Computed values

hybrid DFT (HSE06) predicts that polar orthorhombic (Pca21) HfO2 with Y on 12.5% of the cation sites and compensating vacancies on 3.12% of the O sites, with the dopants filling adjacent cation planes in turn, normal to the polar phase's a axis (stress-free, Hf28Y4O62 cell, single domain, axis 1 the long one and 3 along the polarization as counted from fluorite) (remark: not checked against measurements) has a second-order elastic constant C44 of 78 GPa, a second-order elastic constant C55 of 69 GPa and a second-order elastic constant C66 of 100 GPa.
DFT (r2SCAN) gives polar orthorhombic (Pca21) HfO2 with Y on 6.25% of the cation sites and Nb on 6.25% of the cation sites ((001) film at 0% biaxial strain, one quasi-random Hf28Y2Nb2O64 cell, single domain, axis 1 the long one and 3 along the polarization as counted from fluorite) (remark: not checked against measurements) a second-order elastic constant C44 of 92 GPa, a second-order elastic constant C55 of 87 GPa and a second-order elastic constant C66 of 129 GPa.
DFT (LDA) gives ZrO2:(Gd,F) in the polar Pca2₁ phase, 6.25% cation-site Gd and 3.12% anion-site F (stress-free, one quasi-random Zr30Gd2O62F2 cell, single domain, axis 1 the long one and 3 along the polarization as counted from fluorite) (remark: not checked against measurements) a second-order elastic constant C44 of 82 GPa, a second-order elastic constant C55 of 86 GPa and a second-order elastic constant C66 of 121 GPa.
r²SCAN+rVV10 predicts that polar orthorhombic (Pca21) ZrO2 with Al on 3.12% of the cation sites, Y on 3.12% of the cation sites and compensating vacancies on 1.56% of the O sites (stress-free, one quasi-random Zr30AlYO63 cell, single domain, axis 1 the long one and 3 along the polarization as counted from fluorite) (remark: not checked against measurements) has a second-order elastic constant C44 of 78 GPa, a second-order elastic constant C55 of 73 GPa and a second-order elastic constant C66 of 109 GPa.
r²SCAN+rVV10 predicts that polar orthorhombic (Pca21) Hf0.5Zr0.5O2 with La on 3.12% of the cation sites and Ta on 3.12% of the cation sites (stress-free, one quasi-random Hf15Zr15LaTaO64 cell, single domain, axis 1 the long one and 3 along the polarization as counted from fluorite) (remark: not checked against measurements) has a second-order elastic constant C44 of 91 GPa, a second-order elastic constant C55 of 90 GPa and a second-order elastic constant C66 of 129 GPa.
hybrid DFT (HSE06) predicts that polar orthorhombic (Pca21) ZrO2 with Sr on 3.12% of the cation sites and compensating vacancies on 1.56% of the O sites (stress-free, one quasi-random Zr31SrO63 cell, single domain, axis 1 the long one and 3 along the polarization as counted from fluorite) (remark: not checked against measurements) has a second-order elastic constant C44 of 85 GPa, a second-order elastic constant C55 of 74 GPa and a second-order elastic constant C66 of 109 GPa.
DFT (r2SCAN) gives ZrO2 (polar orthorhombic Pca2₁) doped with Ba on 3.12% of the cation sublattice and charge-balanced by vacancies on 1.56% of O sites ((001) film at -1% biaxial strain, one quasi-random Zr31BaO63 cell, single domain, axis 1 the long one and 3 along the polarization as counted from fluorite) (remark: not checked against measurements) a second-order elastic constant C44 of 85 GPa, a second-order elastic constant C55 of 84 GPa and a second-order elastic constant C66 of 118 GPa.
DFT (LDA) gives polar orthorhombic (Pca21) ZrO2 with Mg on 3.12% of the cation sites and Mo on 3.12% of the cation sites (stress-free, one quasi-random Zr30MgMoO64 cell, single domain, axis 1 the long one and 3 along the polarization as counted from fluorite) (remark: not checked against measurements) a second-order elastic constant C44 of 82 GPa, a second-order elastic constant C55 of 88 GPa and a second-order elastic constant C66 of 122 GPa.
DFT (r2SCAN) gives polar orthorhombic (Pca21) Hf0.5Zr0.5O2 with Ti on 6.25% of the cation sites ((111) film at +1% biaxial strain, one quasi-random Hf15Zr15Ti2O64 cell, single domain, axis 1 the long one and 3 along the polarization as counted from fluorite) (remark: not checked against measurements) a second-order elastic constant C44 of 84 GPa, a second-order elastic constant C55 of 64 GPa and a second-order elastic constant C66 of 111 GPa.
r²SCAN+rVV10 predicts that Hf0.5Zr0.5O2 (polar orthorhombic Pca2₁) doped with Gd on 12.5% of the cation sublattice and charge-balanced by vacancies on 3.12% of O sites (stress-free, one quasi-random Hf14Zr14Gd4O62 cell, single domain, axis 1 the long one and 3 along the polarization as counted from fluorite) (remark: not checked against measurements) has a second-order elastic constant C44 of 75 GPa, a second-order elastic constant C55 of 62 GPa and a second-order elastic constant C66 of 99 GPa.
r²SCAN+rVV10 gives Pca2₁ ZrO2 with 12.5% Y on cation sites and compensating vacancies on 3.12% of O sites, dopants filling adjacent cation planes perpendicular to the b axis in turn (stress-free, Zr28Y4O62 cell, single domain, axis 1 the long one and 3 along the polarization as counted from fluorite) (remark: not checked against measurements; the polar phase is strongly distorted) a second-order elastic constant C44 of 68 GPa, a second-order elastic constant C55 of 59 GPa and a second-order elastic constant C66 of 87 GPa.
DFT (PBEsol) predicts that polar orthorhombic (Pca21) Hf0.5Zr0.5O2 with Be on 3.12% of the cation sites and compensating vacancies on 1.56% of the O sites ((111) film at +2% biaxial strain, one quasi-random Zr16Hf15BeO63 cell, single domain, axis 1 the long one and 3 along the polarization as counted from fluorite) (remark: not checked against measurements) has a second-order elastic constant C44 of 71 GPa, a second-order elastic constant C55 of 52 GPa and a second-order elastic constant C66 of 89 GPa.
hybrid DFT (HSE06) predicts that polar orthorhombic (Pca21) Hf0.5Zr0.5O2 with Ti on 6.25% of the cation sites (stress-free, one quasi-random Hf15Zr15Ti2O64 cell, single domain, axis 1 the long one and 3 along the polarization as counted from fluorite) (remark: not checked against measurements) has a second-order elastic constant C44 of 89 GPa, a second-order elastic constant C55 of 71 GPa and a second-order elastic constant C66 of 119 GPa.
r²SCAN+rVV10 gives polar orthorhombic (Pca21) HfO2 with Ti on 9.38% of the cation sites (stress-free, one quasi-random Hf29Ti3O64 cell, single domain, axis 1 the long one and 3 along the polarization as counted from fluorite) (remark: not checked against measurements) a second-order elastic constant C44 of 92 GPa, a second-order elastic constant C55 of 86 GPa and a second-order elastic constant C66 of 133 GPa.
DFT (PBEsol) predicts that polar orthorhombic (Pca21) Hf0.5Zr0.5O2 with Ge on 6.25% of the cation sites ((111) film at -2% biaxial strain, one quasi-random Hf15Zr15Ge2O64 cell, single domain, axis 1 the long one and 3 along the polarization as counted from fluorite) (remark: not checked against measurements) has a second-order elastic constant C44 of 80 GPa, a second-order elastic constant C55 of 68 GPa and a second-order elastic constant C66 of 114 GPa.
DFT (r2SCAN) gives ZrO2 (polar orthorhombic Pca2₁) doped with Sr on 3.12% of the cation sublattice and charge-balanced by vacancies on 1.56% of O sites ((111) film at +2% biaxial strain, one quasi-random Zr31SrO63 cell, single domain, axis 1 the long one and 3 along the polarization as counted from fluorite) (remark: not checked against measurements) a second-order elastic constant C44 of 73 GPa, a second-order elastic constant C55 of 53 GPa and a second-order elastic constant C66 of 87 GPa.